{"compound": "the reaction TaNBr4* + H* → TaNBr3* + HBr* on N-terminated ε-TaN(10-11)", "method": "harmonic transition-state theory on optB88-vdW//rev-vdW-DF2", "remark": "the same calculation in rev-vdW-DF2 missed its lab check on barriers; close to its periodic image, so may depend on the cell's size; the barrier may be far too high, as the path may not begin at the reactant's lowest pose; only an estimate, as no saddle converged", "log10 of the forward rate constant in s⁻¹ at 200 °C, per site at unit coverages": -23.2, "log10 of the forward rate constant in s⁻¹ at 300 °C, per site at unit coverages": -16.9, "log10 of the forward rate constant in s⁻¹ at 400 °C, per site at unit coverages": -12.4, "log₁₀(k_−1/s⁻¹), reverse step, per site with θ = 1 for each reacting adsorbate, T = 300 °C": -5.2}
{"compound": "the reaction MoO2F* → MoO2* + F* on Mo(110)", "method": "harmonic transition-state theory on rev-vdW-DF2", "remark": "this method missed its lab check on barriers", "log10 of the forward rate constant in s⁻¹ at 200 °C": 5.1, "log10 of the forward rate constant in s⁻¹ at 300 °C": 6.3, "log10 of the forward rate constant in s⁻¹ at 400 °C": 7.1, "log₁₀(k_−1/s⁻¹), reverse step, per site with θ = 1 for each reacting adsorbate, T = 300 °C": 7.7}
{"compound": "the reaction Ru(tmm)(CO)3* → Ru(CO)3* + tmm* on Ru(0001)", "system": "tmm: trimethylenemethane", "method": "harmonic transition-state theory on r2SCAN+rVV10//rev-vdW-DF2", "remark": "the same calculation in rev-vdW-DF2 missed its lab check on barriers; DFT didn't follow the whole path", "log10 of the forward rate constant in s⁻¹ at 200 °C": 8.6, "log10 of the forward rate constant in s⁻¹ at 300 °C": 9.3, "log10 of the forward rate constant in s⁻¹ at 400 °C": 9.7, "log₁₀(k_−1/s⁻¹), reverse step, per site with θ = 1 for each reacting adsorbate, T = 300 °C": -0.6, "log10 of the reactive sticking probability at 300 °C": 0.0}
{"compound": "the reaction Co(tmeda)Cl2* + AlI3* → Co(tmeda)Cl* + AlClI3* on Al/Co-terminated CoAl(110)", "system": "tmeda: tetramethylethylenediamine", "method": "harmonic transition-state theory on rev-vdW-DF2", "remark": "this method missed its lab check on barriers; an adsorbate has partly split; only an estimate, as no saddle converged; further bonds break past the saddle", "log10 of the forward rate constant in s⁻¹ at 200 °C, per site at unit coverages": 10.3, "log10 of the forward rate constant in s⁻¹ at 300 °C, per site at unit coverages": 10.8, "log10 of the forward rate constant in s⁻¹ at 400 °C, per site at unit coverages": 11.1}
{"compound": "*CH3N(CH)CH2 → *CH3N(C)CH2 + *H over Ir(111)", "method": "harmonic transition-state theory on RPBE//rev-vdW-DF2", "log10 of the forward rate constant in s⁻¹ at 200 °C": 6.5, "log10 of the forward rate constant in s⁻¹ at 300 °C": 7.8, "log10 of the forward rate constant in s⁻¹ at 400 °C": 8.6, "log₁₀(k_−1/s⁻¹), reverse step, per site with θ = 1 for each reacting adsorbate, T = 300 °C": 6.8}
{"compound": "elementary step Ni(CH3CH(CH3)NC(CH3)NC(CH3)CH3)* ⟶ Ni* + CH3CH(CH3)NC(CH3)NC(CH3)CH3* on Al/Ni-terminated NiAl(110)", "method": "harmonic transition-state theory on rev-vdW-DF2", "remark": "this method missed its lab check on barriers", "log10 of the forward rate constant in s⁻¹ at 200 °C": 5.8, "log10 of the forward rate constant in s⁻¹ at 300 °C": 7.0, "log10 of the forward rate constant in s⁻¹ at 400 °C": 7.9, "log₁₀(k_−1/s⁻¹), reverse step, per site with θ = 1 for each reacting adsorbate, T = 300 °C": 9.5}
{"compound": "the reaction Ru(Me-amd)* → Ru* + Me-amd* on Ru/Si-terminated CsCl-type RuSi(110)", "system": "Me-amd: N,N'-dimethylacetamidinate", "method": "harmonic transition-state theory on rev-vdW-DF2", "remark": "this method missed its lab check on barriers", "log10 of the forward rate constant in s⁻¹ at 200 °C": 3.7, "log10 of the forward rate constant in s⁻¹ at 300 °C": 5.0, "log10 of the forward rate constant in s⁻¹ at 400 °C": 5.9, "log₁₀(k_−1/s⁻¹), reverse step, per site with θ = 1 for each reacting adsorbate, T = 300 °C": 8.6}
{"compound": "loss of one Cl atom from adsorbed Al(C2H5)Cl2 to the surface, forming Al(C2H5)Cl* and Cl*, on Al-terminated RuAl(100)", "method": "harmonic transition-state theory on rev-vdW-DF2", "remark": "this method missed its lab check on barriers", "log10 of the forward rate constant in s⁻¹ at 200 °C": 7.5, "log10 of the forward rate constant in s⁻¹ at 300 °C": 8.5, "log10 of the forward rate constant in s⁻¹ at 400 °C": 9.1, "log₁₀(k_−1/s⁻¹), reverse step, per site with θ = 1 for each reacting adsorbate, T = 300 °C": 12.0, "log10 of the reactive sticking probability at 300 °C": 0.0}
{"compound": "reaction Ni(acac)* → Ni(CH3C(O)CHC(CH2)O)* + H* on Ni/Si-terminated NiSi(111)", "system": "acac: acetylacetonate", "method": "harmonic transition-state theory on RPBE//rev-vdW-DF2", "remark": "the barrier may be far too high, as the path may not begin at the reactant's lowest pose", "log10 of the forward rate constant in s⁻¹ at 200 °C": 0.6, "log10 of the forward rate constant in s⁻¹ at 300 °C": 2.7, "log10 of the forward rate constant in s⁻¹ at 400 °C": 4.2, "log₁₀(k_−1/s⁻¹), reverse step, per site with θ = 1 for each reacting adsorbate, T = 300 °C": 0.8}
{"compound": "the reaction CHCHCH* → C2H2* + CH* on Si-terminated MnP-type RhSi(011) (axes b < a < c)", "method": "harmonic transition-state theory on optB88-vdW//rev-vdW-DF2", "remark": "the same calculation in rev-vdW-DF2 missed its lab check on barriers", "log10 of the forward rate constant in s⁻¹ at 200 °C": -9.3, "log10 of the forward rate constant in s⁻¹ at 300 °C": -5.4, "log10 of the forward rate constant in s⁻¹ at 400 °C": -2.7, "log₁₀(k_−1/s⁻¹), reverse step, per site with θ = 1 for each reacting adsorbate, T = 300 °C": 5.4}
{"compound": "dissociation of adsorbed BC into adsorbed B and C on the Al-terminated (110) surface of Al3Ti", "method": "harmonic transition-state theory on optB88-vdW//rev-vdW-DF2", "remark": "the same calculation in rev-vdW-DF2 missed its lab check on barriers; the saddle has no imaginary mode on a rigid slab; the surface itself rearranges", "log10 of the forward rate constant in s⁻¹ at 200 °C": -6.7, "log10 of the forward rate constant in s⁻¹ at 300 °C": -3.3, "log10 of the forward rate constant in s⁻¹ at 400 °C": -0.8}
{"compound": "the reaction SiCl2CH3* → CH3* + SiCl2* on Si-terminated tetragonal MoSi2(112)", "method": "harmonic transition-state theory on RPBE//rev-vdW-DF2", "remark": "only an estimate, as no saddle converged", "log10 of the forward rate constant in s⁻¹ at 200 °C": -1.6, "log10 of the forward rate constant in s⁻¹ at 300 °C": 0.8, "log10 of the forward rate constant in s⁻¹ at 400 °C": 2.5, "log₁₀(k_−1/s⁻¹), reverse step, per site with θ = 1 for each reacting adsorbate, T = 300 °C": 1.3}
{"compound": "CH2C(CH)CH2* → CH2C(C)CH2* + H* on the Mo/N-terminated β-Mo2N(001) surface", "method": "harmonic transition-state theory on rev-vdW-DF2", "remark": "this method missed its lab check on barriers; the program warned about an electronic state", "log10 of the forward rate constant in s⁻¹ at 200 °C": 11.7, "log10 of the forward rate constant in s⁻¹ at 300 °C": 11.9, "log10 of the forward rate constant in s⁻¹ at 400 °C": 12.1, "log₁₀(k_−1/s⁻¹), reverse step, per site with θ = 1 for each reacting adsorbate, T = 300 °C": 9.0}
{"compound": "the reaction NH3* + Cl* → NH2* + HCl* on Si-terminated NbSi2(10-12)", "method": "harmonic transition-state theory on RPBE//rev-vdW-DF2", "log10 of the forward rate constant in s⁻¹ at 200 °C, per site at unit coverages": 1.3, "log10 of the forward rate constant in s⁻¹ at 300 °C, per site at unit coverages": 3.4, "log10 of the forward rate constant in s⁻¹ at 400 °C, per site at unit coverages": 4.9, "log₁₀(k_−1/s⁻¹), reverse step, per site with θ = 1 for each reacting adsorbate, T = 300 °C": 7.5}
{"compound": "Al(CH3)2Cl(ads) → Al(CH3)Cl(ads) + CH3(ads) on mixed-terminated (Al/Sc) Al3Sc(111)", "method": "harmonic transition-state theory on r2SCAN+rVV10//rev-vdW-DF2", "remark": "the same calculation in rev-vdW-DF2 missed its lab check on barriers", "log10 of the forward rate constant in s⁻¹ at 200 °C": 8.2, "log10 of the forward rate constant in s⁻¹ at 300 °C": 8.9, "log10 of the forward rate constant in s⁻¹ at 400 °C": 9.3, "log₁₀(k_−1/s⁻¹), reverse step, per site with θ = 1 for each reacting adsorbate, T = 300 °C": 7.3, "log10 of the reactive sticking probability at 300 °C": 0.0}
{"compound": "reaction BC* → B* + C* on Al-terminated γ-TiAl(110)", "method": "harmonic transition-state theory on RPBE//rev-vdW-DF2", "log10 of the forward rate constant in s⁻¹ at 200 °C": -0.9, "log10 of the forward rate constant in s⁻¹ at 300 °C": 1.6, "log10 of the forward rate constant in s⁻¹ at 400 °C": 3.3, "log₁₀(k_−1/s⁻¹), reverse step, per site with θ = 1 for each reacting adsorbate, T = 300 °C": 7.2}
{"compound": "reaction SiCH₃* + H* → CH₄* + Si* on Co/Si-terminated CoSi(100)", "method": "harmonic transition-state theory on r2SCAN+rVV10//rev-vdW-DF2", "remark": "the same calculation in rev-vdW-DF2 missed its lab check on barriers; the slab's lower magnetic state isn't used", "log10 of the forward rate constant in s⁻¹ at 200 °C, per site at unit coverages": -5.7, "log10 of the forward rate constant in s⁻¹ at 300 °C, per site at unit coverages": -2.3, "log10 of the forward rate constant in s⁻¹ at 400 °C, per site at unit coverages": 0.0, "log₁₀(k_−1/s⁻¹), reverse step, per site with θ = 1 for each reacting adsorbate, T = 300 °C": -2.1}
{"compound": "reaction Al(C2H5)(Cp)* → Al(C2H5)* + (Cp)* on Al-terminated Al3Ta(110)", "method": "harmonic transition-state theory on r2SCAN+rVV10//rev-vdW-DF2", "remark": "the same calculation in rev-vdW-DF2 missed its lab check on barriers; the saddle has no imaginary mode on a rigid slab", "log10 of the forward rate constant in s⁻¹ at 200 °C": 9.4, "log10 of the forward rate constant in s⁻¹ at 300 °C": 9.9, "log10 of the forward rate constant in s⁻¹ at 400 °C": 10.3, "log₁₀(k_−1/s⁻¹), reverse step, per site with θ = 1 for each reacting adsorbate, T = 300 °C": 10.8}
{"compound": "the reaction CH3CHCHC(CH3)O* → CH3CCHC(CH3)O* + H* on Si-terminated CoSi2(111)", "method": "harmonic transition-state theory on rev-vdW-DF2", "remark": "this method missed its lab check on barriers", "log10 of the forward rate constant in s⁻¹ at 200 °C": 8.6, "log10 of the forward rate constant in s⁻¹ at 300 °C": 9.5, "log10 of the forward rate constant in s⁻¹ at 400 °C": 10.1, "log₁₀(k_−1/s⁻¹), reverse step, per site with θ = 1 for each reacting adsorbate, T = 300 °C": 10.5, "log10 of the reactive sticking probability at 300 °C": 0.0}
{"compound": "Al(C2H5)Cl2(ads) → AlCl2(ads) + C2H5(ads) on mixed-terminated (Al/Ir) IrAl(110)", "method": "harmonic transition-state theory on rev-vdW-DF2", "remark": "this method missed its lab check on barriers; an earlier saddle may be higher", "log10 of the forward rate constant in s⁻¹ at 200 °C": 10.3, "log10 of the forward rate constant in s⁻¹ at 300 °C": 10.6, "log10 of the forward rate constant in s⁻¹ at 400 °C": 10.8, "log₁₀(k_−1/s⁻¹), reverse step, per site with θ = 1 for each reacting adsorbate, T = 300 °C": 8.0, "log10 of the reactive sticking probability at 300 °C": 0.0}
{"compound": "cyclo[CCH(O)CH2CH2CCHCH2CH]_ads → cyclo[CCH(O)CH2CH2CCHCHCH]_ads + H_ads at the rhodium (111) surface", "method": "harmonic transition-state theory on optB88-vdW//rev-vdW-DF2", "remark": "the same calculation in rev-vdW-DF2 missed its lab check on barriers", "log10 of the forward rate constant in s⁻¹ at 200 °C": 7.5, "log10 of the forward rate constant in s⁻¹ at 300 °C": 8.5, "log10 of the forward rate constant in s⁻¹ at 400 °C": 9.2, "log₁₀(k_−1/s⁻¹), reverse step, per site with θ = 1 for each reacting adsorbate, T = 300 °C": 2.3}
{"compound": "reaction Ti(N(CH3)2)2Cl* → Ti(N(CH3)2)Cl* + N(CH3)2* on Si-terminated C49-TiSi2(021) (axes a < c < b)", "method": "harmonic transition-state theory on RPBE//rev-vdW-DF2", "log10 of the forward rate constant in s⁻¹ at 200 °C": 12.8, "log10 of the forward rate constant in s⁻¹ at 300 °C": 12.9, "log10 of the forward rate constant in s⁻¹ at 400 °C": 12.9, "log₁₀(k_−1/s⁻¹), reverse step, per site with θ = 1 for each reacting adsorbate, T = 300 °C": 9.0}
{"compound": "the reaction CH2CO* → CHCO* + H* on Ni(111)", "method": "harmonic transition-state theory on r2SCAN+rVV10//rev-vdW-DF2", "remark": "the same calculation in rev-vdW-DF2 missed its lab check on barriers", "log10 of the forward rate constant in s⁻¹ at 200 °C": 9.4, "log10 of the forward rate constant in s⁻¹ at 300 °C": 10.1, "log10 of the forward rate constant in s⁻¹ at 400 °C": 10.6, "log₁₀(k_−1/s⁻¹), reverse step, per site with θ = 1 for each reacting adsorbate, T = 300 °C": 5.7, "log10 of the reactive sticking probability at 300 °C": 0.0}
{"compound": "formation of 2 iodine adatoms from adsorbed I2 on silicon-terminated IrSi(011) in the b < a < c cell setting", "method": "harmonic transition-state theory on rev-vdW-DF2", "remark": "this method missed its lab check on barriers; the saddle is mainly another motion than the bond's breaking", "log10 of the forward rate constant in s⁻¹ at 200 °C": 12.0, "log10 of the forward rate constant in s⁻¹ at 300 °C": 12.0, "log10 of the forward rate constant in s⁻¹ at 400 °C": 12.1, "log₁₀(k_−1/s⁻¹), reverse step, per site with θ = 1 for each reacting adsorbate, T = 300 °C": -3.2, "log10 of the reactive sticking probability at 300 °C": 0.0}
{"compound": "*CH3C(CH2)CH2 → *CH3C(CH)CH2 + *H over W(110)", "method": "harmonic transition-state theory on rev-vdW-DF2", "remark": "this method missed its lab check on barriers", "log10 of the forward rate constant in s⁻¹ at 200 °C": 10.3, "log10 of the forward rate constant in s⁻¹ at 300 °C": 10.9, "log10 of the forward rate constant in s⁻¹ at 400 °C": 11.3, "log₁₀(k_−1/s⁻¹), reverse step, per site with θ = 1 for each reacting adsorbate, T = 300 °C": 5.8}
{"compound": "the reaction CH3CH2O* → CH3CHO* + H* on Cu(111)", "method": "harmonic transition-state theory on r2SCAN+rVV10//rev-vdW-DF2", "remark": "the same calculation in rev-vdW-DF2 missed its lab check on barriers", "log10 of the forward rate constant in s⁻¹ at 200 °C": 2.3, "log10 of the forward rate constant in s⁻¹ at 300 °C": 4.3, "log10 of the forward rate constant in s⁻¹ at 400 °C": 5.7, "log₁₀(k_−1/s⁻¹), reverse step, per site with θ = 1 for each reacting adsorbate, T = 300 °C": 8.4}
{"compound": "the reaction CH2NC* → CHNC* + H* on Co(0001)", "method": "harmonic transition-state theory on optB88-vdW//rev-vdW-DF2", "remark": "the same calculation in rev-vdW-DF2 missed its lab check on barriers", "log10 of the forward rate constant in s⁻¹ at 200 °C": 8.1, "log10 of the forward rate constant in s⁻¹ at 300 °C": 8.9, "log10 of the forward rate constant in s⁻¹ at 400 °C": 9.4, "log₁₀(k_−1/s⁻¹), reverse step, per site with θ = 1 for each reacting adsorbate, T = 300 °C": 9.0}
{"compound": "loss of one Cl atom from adsorbed SiCl3I to the surface, forming SiCl2I* and Cl*, on Si-terminated Mo3Si(110)", "method": "harmonic transition-state theory on RPBE//rev-vdW-DF2", "remark": "an adsorbed state has a lower form, perhaps behind a barrier; DFT didn't follow the whole path; the reactant is unbound in this method, so this means little", "log10 of the forward rate constant in s⁻¹ at 200 °C": 9.3, "log10 of the forward rate constant in s⁻¹ at 300 °C": 9.9, "log10 of the forward rate constant in s⁻¹ at 400 °C": 10.2}